[r2SCAN+rVV10] tetragonal ordered Ga0.5Al0.5Sb [P-4m2, no. 115], interstitial O (O(i)), ordered phase of the alloy: Bader charge on O for defect charge state q = 0 = -1.49 e, Bader charge on O for defect charge state q = -2 = -1.66 e